Simulation summary

We ran PBEsol ΔSCF on r2SCAN+rVV10 geometries on a surface Hf atom (bonded to 6 O, and to N of the adsorbate; 1.4 Å below the adsorbate-free surface's top heavy atom) beside intact adsorbed HfCp(NMe2)3 on amorphous HfO2 surface with OH at an areal density of 6.7 nm⁻² (coverage 0.84 per nm²) (remark: its lab check passed, but had no case like this; one small patch, and a learned potential made the glass; at best metastable, as a reacted form is lower; a bond of the surface opens; less sure for a transition metal in a compound) and found that its Hf 4f7/2 chemical shift referenced to the substrate's own Hf 4f7/2 line is 0.43 eV.